Calculated properties

Formula; Space group; Method; Result
orthorhombic C12H12NaO12Y; C2221; r2SCAN+rVV10 shifted to the HSE06 gap; "n∞ 1.68; ε∞ 2.82; real refractive index (589 nm) 1.71; long-wavelength birefringence 0.205; 589 nm birefringence 0.243; Abbe no. 25"
orthorhombic KCuPaSe3; Cmcm; r2SCAN+rVV10 shifted to the HSE06 gap; "n∞ 2.38; ε∞ 5.69; real refractive index (589 nm) 2.59; long-wavelength birefringence 0.232; 589 nm birefringence 0.390; energy at which direct absorption first reaches 1 per micrometre 2.17 eV"
orthorhombic RbRuCl6; Cccm; r2SCAN+rVV10 shifted to the HSE06 gap; "n∞ 2.24; ε∞ 5.03; real refractive index (589 nm) 3.36; long-wavelength birefringence 0.047; 589 nm birefringence 0.241; energy at which direct absorption first reaches 1 per micrometre 2.00 eV"
triclinic C16H17N3O2; P-1; r2SCAN+rVV10 shifted to the HSE06 gap; "n∞ 1.74; ε∞ 3.02; real refractive index (589 nm) 1.78; long-wavelength birefringence 0.156; 589 nm birefringence 0.174; Abbe no. 26"
tetragonal ZnInGaTe4; I-4; r2SCAN shifted to the HSE06 gap+SOC; "n∞ 2.98; ε∞ 8.89; real refractive index (589 nm) 3.59; long-wavelength birefringence 0.063; 589 nm birefringence 0.130; energy at which direct absorption first reaches 1 per micrometre 1.70 eV"
orthorhombic Cs3LiP2O7; C2221; r2SCAN shifted to the HSE06 gap; "n∞ 1.61; ε∞ 2.60; real refractive index (589 nm) 1.62; long-wavelength birefringence 0.010; 589 nm birefringence 0.010; Abbe no. 70"
orthorhombic GePTe; Pnna; r2SCAN+rVV10 shifted to the HSE06 gap; "n∞ 3.11; ε∞ 9.64; real refractive index (589 nm) 3.75; long-wavelength birefringence 0.131; 589 nm birefringence 0.348; energy at which direct absorption first reaches 1 per micrometre 1.89 eV"
BaAgFeF7; Cc; r2SCAN+U shifted to the HSE06 gap; "n∞ 1.62; ε∞ 2.64; real refractive index (589 nm) 1.65; long-wavelength birefringence 0.117; 589 nm birefringence 0.141; Abbe no. 27"